DFT results

Within HSE06 ΔSCF, an N atom (bonded to 1 H at 1.05 Å and 3 Si at 1.84 to 1.89 Å; bonded to the added H; 0.1 Å into the amorphous Si4O5N2 from the interface) at interstitial H (charge +1; at the interface) in a stack of Si4O5N2 on Si(001) (remark: atoms' shifts narrowly missed their lab check; one small model of the interface) is found to have a N 1s BE shift (reference: mean peak position inside the amorphous Si4O5N2, defect absent) of 1.67 eV.